formula, symmetry, functional, result
TaNiAl intermetallic, #38, r²SCAN, avg. Bader charge (Ta) 0.57 e; avg. Bader charge (Ni) -1.62 e; avg. Bader charge (Al) 1.06 e
MgHfPdIn intermetallic, #216, r²SCAN, avg. Bader charge (Mg) 1.58 e; avg. Bader charge (Hf) 1.36 e; avg. Bader charge (Pd) -1.78 e; avg. Bader charge (In) -1.16 e